DFT results

an O vacancy with added NH near the interface of orthorhombic HfO2(100) on amorphous SiO2, 0.7 Å into the orthorhombic HfO2 from interface 1
functional: HSE06 hybrid DFT
remark: one site in one model; a metastable level; this method missed its lab check
ε(+1/0) − E_VBM (orthorhombic HfO2): 2.00 eV